First-principles data

Ge:V (Fd-3m, [V] = 6.8×10²⁰ cm⁻³, 1.56% of Ge sites), periodic charge-neutral doping, pristine r2SCAN lattice constants, SOC not included, using the L-valley conduction band edge by TASK on r2SCAN geometries (remark: not checked against measurements) -> proportion of the CBM wavefunction residing on V 0.6 %, exchange splitting of the conduction band minimum (minority minus majority spin) 0.014 eV